DFT results

crystal  symmetry  theory  remark  formation energy [eV/atom]
Mg2Ga3AlO8  R-3m  PBEsol+D3(BJ)  doubtful: it includes the strain energy of another functional's geometry  -2.5